With PBEsol on HSE06 geometries, we obtain for a Si_i center in 4H-SiC (4H polytype, charge +3, spin 1/2, about C3v symmetry, nucleus: C with 4 Si at 1.88 to 1.90 Å, 4.47 Å from the atom with the most spin) (remark: this charge is never the stable one) an isotropic HFCC for ¹³C of 7.43 MHz, a dipolar ¹³C hyperfine coupling constant T (A∥ = a_iso + 2T) of 0.34 MHz and a spin density integrated over the atom's Voronoi cell of 0.002 electrons.